When Be2CdS2Se [Imm2] is calculated with DFT (r2SCAN), the unit cell dimension a is 3.649 Å, the unit-cell parameter b is 11.31 Å, the unit-cell edge length c is 5.323 Å, the volumetric mass density is 4.136 g/cc, the mean nearest-neighbour distance is 2.201 Å and the shortest Se nearest-neighbour distance is 2.240 Å.